DFT results

| Formula | Symmetry | Method | Remark | Energy of mixing from Cd3ZnS2Se2 and Hg3ZnS2Se2 in the Pmm2 structure [meV/atom] |
|---|---|---|---|---|
| CdHg$_2$ZnS$_2$Se$_2$ | Pmm2, No. 25 | PBEsol+D3(BJ) | doubtful: it includes the strain energy of another functional's geometry | 1.360 |